Computed values

compound	symmetry	system	functional	remark	result
Pd3P2S8	P-3m1	-1% biaxial strain in the (0001) plane	PBE+D3(BJ)	-	lowest optical phonon at the zone centre (negative if imaginary) 78.89 cm⁻¹; mean electronic relative permittivity 7.357; long-wavelength refractive index (mean over directions) 2.712
WTiO$_4$	P$\bar{4}$2$_1$m	-	CHGNet 0.3.0 (machine-learned potential)	doubtful: it relaxed to a cell whose proportions differ from the given one's by over 8%	lowest optical phonon at the zone centre (negative if imaginary) -249.6 cm⁻¹
ReO3-type WO$_3$	-	biaxially strained by +1.6% in the (110) plane	PBE+rVV10L	-	lowest optical phonon at the zone centre (negative if imaginary) -343.2 cm⁻¹
Ga2AsSb	P-4m2	on the lattice of In2AsSb	MACE-MPA-0 (machine-learned potential)	-	lowest optical phonon at the zone centre (negative if imaginary) 78.32 cm⁻¹
TiN	-	biaxially strained by +2% in the (001) plane	GFN1-xTB (tight binding)	-	lowest optical phonon at the zone centre (negative if imaginary) 237.1 cm⁻¹
ordered GeS$_{0.5}$Se$_{0.5}$	P4/mmm	-	PET-OMat-S (machine-learned potential)	-	lowest optical phonon at the zone centre (negative if imaginary) -140.8 cm⁻¹
ordered InTe$_{0.5}$Se$_{0.5}$	R3m	-	PBE+D3(BJ)	-	lowest optical phonon at the zone centre (negative if imaginary) 35.67 cm⁻¹
Nowotny–Juza LiZnP	-	keeping the LiZnAs lattice	MACE-MPA-0 (machine-learned potential)	-	lowest optical phonon at the zone centre (negative if imaginary) 174.5 cm⁻¹
Ti$_2$Fe$_4$PbC	R$\bar{3}$m	-	PET-OMat-S (machine-learned potential)	-	lowest optical phonon at the zone centre (negative if imaginary) -293.3 cm⁻¹
wurtzite ZnTe	P63mc	-3% uniaxial strain along [0001], other dimensions held	DFT (PBEsol)	-	lowest optical phonon at the zone centre (negative if imaginary) 34.61 cm⁻¹
Sr$_2$PbSnF$_8$	P4mm	-	SevenNet-l3i5+D3(BJ) (machine-learned potential)	-	lowest optical phonon at the zone centre (negative if imaginary) -43.95 cm⁻¹
SiGe	Pmma	-	GFN1-xTB (tight binding)	-	lowest optical phonon at the zone centre (negative if imaginary) 83.60 cm⁻¹
IrCo$_2$Ni	R$\bar{3}$m	-	PET-OMat-S (machine-learned potential)	not the ground state	lowest optical phonon at the zone centre (negative if imaginary) 87.00 cm⁻¹
CaF$_2$	Fm$\bar{3}$m	(001) in-plane biaxial strain of +2%, no out-of-plane cell relaxation	SevenNet-0+D3(BJ) (machine-learned potential)	-	lowest optical phonon at the zone centre (negative if imaginary) 192.5 cm⁻¹
ordered Sc$_{0.5}$In$_{0.5}$N	R$\bar{3}$m	-	SevenNet-0 (machine-learned potential)	-	lowest optical phonon at the zone centre (negative if imaginary) 88.14 cm⁻¹
CuInS$_2$	P3m1	keeping the CuInSe$_2$ lattice	DFT (PBE)	-	lowest optical phonon at the zone centre (negative if imaginary) 40.25 cm⁻¹
Mg$_3$Se$_2$S	Imm2	-	DFT (PBE)	-	lowest optical phonon at the zone centre (negative if imaginary) 73.74 cm⁻¹
ordered In$_{0.5}$Al$_{0.5}$P$_{0.5}$Sb$_{0.5}$	P3m1	-	PET-MAD-S 1.6 (machine-learned potential)	-	lowest optical phonon at the zone centre (negative if imaginary) 51.48 cm⁻¹
anti-K2NiF4-type Sr$_4$Sb$_2$O	-	keeping the Sr$_4$Bi$_2$O lattice	SevenNet-l3i5 (machine-learned potential)	-	lowest optical phonon at the zone centre (negative if imaginary) -92.84 cm⁻¹
Sr$_2$ZrSnO$_6$	Fm$\bar{3}$m	-	DFT (PBEsol)	-	lowest optical phonon at the zone centre (negative if imaginary) -166.4 cm⁻¹
In$_2$HfSiO$_7$	Cm	-	SevenNet-l3i5 (machine-learned potential)	-	lowest optical phonon at the zone centre (negative if imaginary) 68.62 cm⁻¹
SnPtS$_4$	P2/m	-	PET-MAD-S 1.6+D3(BJ) (machine-learned potential)	-	lowest optical phonon at the zone centre (negative if imaginary) 102.0 cm⁻¹
ZrNbCN	P4/mmm	uniaxial strain ∥ [001]: -1%	r2SCAN meta-GGA	-	lowest optical phonon at the zone centre (negative if imaginary) 197.7 cm⁻¹
α-LiAlO2	R-3m	-2.4% biaxial strain in the (0001) plane	DFT (PBEsol)	-	lowest optical phonon at the zone centre (negative if imaginary) 281.9 cm⁻¹; mean electronic relative permittivity 3.081